DFT-r2SCAN gives the Hf-Ag-Au-Zn compound Hf3Ag2AuZn6 in Immm a bulk modulus of 124 GPa.
DFT-PBEsol predicts that In3Al2Sb2As3 in R3m (+1% uniaxial strain along [1-100]) has a strain energy of 0.356 meV atom⁻¹ and a uniaxial tensile stress (negative in compression) of 0.559 GPa.
DFT-HSE06 gives YIn4As5 in I-4m2 a theoretical E_g^dir of 0.819 eV.
DFT-HSE06 gives Li4CuNCl2 in Immm (remark: doubtful: it includes the strain energy of another functional's geometry) an E_f of -1.1 eV per atom.
LDA (VWN) gives KAg3Se2 in P-3m1 a hole effective mass (harmonic mean over directions) of 0.519 m0.
OFR2 predicts that ZrSn2S3Se3 in R3 has a theoretical electronic band gap of 0.5 eV.
DFT-PBEsol gives the Zr-Mn-Pt compound ZrMnPt in P4/nmm (remark: not the ground state) an average DOS within approximately ±0.2 eV of the Fermi level of 1.025 states/eV per atom, a spin polarisation near the Fermi level of -15.36 %, an arithmetic mean of the Voigt and Reuss shear moduli of 54.58 GPa, a Young's modulus (Voigt–Reuss–Hill average) of 143.2 GPa, an elastic constant C11 of 165.2 GPa and an elastic constant C12 of 105.1 GPa.
DFT-PBEsol gives V4GaSn in P4/mmm (on the lattice of V4GaGe) an average DOS within approximately ±0.2 eV of the Fermi level of 0.681 states/eV per atom.